Computed values

ordered MgS0.875Se0.125 [P3m1, #156], +1% strain along [0001], no Poisson relaxation | HSE06@PBE | calculated band gap 3.6 eV
TiSTe, sheet, +1.5% uniaxial strain in its plane, at right angles to a shortest lattice vector, other dimensions held | DFT (PBE) | calculated band gap 0.0 eV
N8Sn6Sr [Imm2, #44] | r2SCAN meta-GGA | calculated band gap 1.9 eV
cubic K2SnCl6 [Fm-3m], +2.25% biaxial strain in the (001) plane | DFT-LDA | calculated band gap 2.1 eV